HfZnGa (space group P63/mmc); PET-OMat-S (machine-learned potential); bulk modulus: 114 GPa
trigonal Bi2KPb2Rb (space group P3m1); PBEsol; bulk modulus: 19 GPa
rhombohedral CrRh (space group R-3m); r2SCAN (remark: not the ground state; doubtful); bulk modulus: 286 GPa
orthorhombic CoCuNi4Ru2 (space group C222); MACE-MPA-0 (machine-learned potential); bulk modulus: 217 GPa
Zr2OsSi2 (space group C2/m), on the lattice of Zr2FeSi2; MACE-MPA-0 (machine-learned potential); bulk modulus: 242 GPa
vacancy-ordered double perovskite Rb2SnCl6 (space group Fm-3m); r2SCAN; bulk modulus: 15 GPa
triclinic Cd3PbS2Se2 (space group P1), P1 order with 68% unlike pairs; SevenNet-l3i5 (machine-learned potential); bulk modulus: 25 GPa
tetragonal Ag5Cu (space group P4/mmm); EAM (force field); bulk modulus: 110 GPa
hexagonal BrCaHO (space group P63mc); optB88-vdW; bulk modulus: 44 GPa
orthorhombic CaFeGe2Ir (space group F222), F222 order; PET-OMat-S (machine-learned potential); bulk modulus: 104 GPa
tetragonal Al3Ta5 (space group I4/mcm); PET-MAD-S 1.6 (machine-learned potential); bulk modulus: 170 GPa
tetragonal Br4CuIn (space group I-4); AM05; bulk modulus: 5 GPa
hexagonal BaHIS (space group P63mc); SevenNet-0 (machine-learned potential); bulk modulus: 14 GPa
hexagonal strontium monoxide (SrO) (space group P63/mmc); PBEsol (remark: doubtful); bulk modulus: 76 GPa; vs measured: SrO (phase not stated): bulk modulus 87.7 GPa (80 K, from single-crystal elastic constants)
BaGa2GeO6 (space group R-3); SevenNet-l3i5 (machine-learned potential); bulk modulus: 100 GPa
rhombohedral AuCuSn6 (space group R-3); PBEsol; bulk modulus: 66 GPa